[rev-vdW-DF2] SiF3 adsorbed on the Ir (111) facet: shortest adsorbate-to-substrate Si–Ir bond distance = 2.33 Å, F–Si bond distance in the adsorbate = 1.60 Å
[rev-vdW-DF2] Si-terminated IrSi(011) slab (axes b < a < c) carrying adsorbed SiFCH3: shortest adsorbate-to-substrate Si–Ir bond distance = 2.34 Å, C–H bond distance in the adsorbate = 1.10 Å, C–Si bond distance in the adsorbate = 1.87 Å, Si–F bond distance in the adsorbate = 1.62 Å